delta-AuSn in P63/mmc, Zn atom occupying an Au lattice site, sublattice concentration 1/16 by PBEsol → ΔE_sub 0.33 eV
In8N3As5 in I-4m2, S atom occupying an As lattice site (site 2 of 2), sublattice concentration 1/10 by PBEsol → ΔE_sub -1.45 eV
D024 TiPt3 in P63/mmc, Ge substituting for Ti (site 2 of 2), 1 in 12 by r2SCAN → ΔE_sub 2.77 eV
CdI2-type SiS2 in P-3m1, Ru atom occupying a Si lattice site, sublattice concentration 1/9 by LDA (remark: doubtful: it includes the strain energy of another functional's geometry) → ΔE_sub 1.13 eV